| formula | case | functional | remark | anharmonic wavenumber (Morse estimate) [cm-1] |
|---|---|---|---|---|
| SiO2(101) (α-cristobalite, 4.9 single silanols/nm²) | band of the O-H stretch of weakly hydrogen-bonded OH bonded to Si (the higher in wavenumber of 2 such; one mode per cell) at the reacting site after the step Zn-O-H* + HfCl4 → Zn-O-HfCl3* + HCl (earlier: ZnMe2 binds at O-H and loses Me as CH4, then H2O replaces the grafted group's Me with OH, releasing CH4), cell area 1.6 nm² | r²SCAN+rVV10 | such values missed their lab check in r2SCAN+rVV10; the product may have lower forms; rough for a hydrogen-bonded group | 3599 |